Calculated properties

Q: What does HSE06 on r2SCAN geometries give for an O atom (bonded to 3 Ga; 2.75 Å from the defect) at interstitial H (charge +1; as a hydroxyl; nearest metals Zn at 2.6 Å, In at 2.6 Å, In at 2.7 Å, Ga at 3.4 Å and Ga at 3.4 Å) in a-InGaZnO₄ obtained at a quenching rate of 270 K ps⁻¹ (remark: such values missed their lab check; a learned potential made the glass)?
A: The ¹⁷O quadrupolar coupling constant C_Q is 4.28 MHz.